When PrMgPO [R-3m] is calculated with MACE-MPA-0 (machine-learned potential), the elastic stiffness coefficient c$_{44}$ is 57.19 GPa, the isotropic Poisson ratio (VRH) is 0.278, the longitudinal wave velocity of the polycrystalline aggregate is 5.848 km s⁻¹, the polycrystalline shear wave velocity is 3.243 km s⁻¹ and the θ$_D$ from elastic constants is 400.4 K. When GaCdAg$_6$ [P4/mmm] is calculated with PET-MAD-S 1.6 (machine-learned potential), the modulus of rigidity (Hill average) is 21.45 GPa, the polycrystalline Young's modulus (Hill) is 58.97 GPa, the elastic stiffness coefficient c$_{11}$ is 92.88 GPa, the elastic stiffness coefficient c$_{12}$ is 71.10 GPa, the elastic stiffness coefficient c$_{13}$ is 71.76 GPa and the elastic stiffness coefficient c$_{33}$ is 92.63 GPa.